Computed values

DFT (r2SCAN) gives a neutral Nb vacancy in magnesium niobium oxide (Mg$_{3}$Nb$_{6}$O$_{11}$) (P$\bar{3}$m1) (Nb-rich regime) a defect formation enthalpy ΔH$_{f}$ of 3.70 eV.